Simulation summary

| Formula | Space group | System | Functional | Remark | ω_max(Γ) [1/cm] |
|---|---|---|---|---|---|
| β-Li3Sb | - | +0.5% uniaxial strain along [111] | PBEsol | without LO-TO splitting | 344 |
| B2 CaCd | Pm-3m | - | PBEsol | without LO-TO splitting | 151 |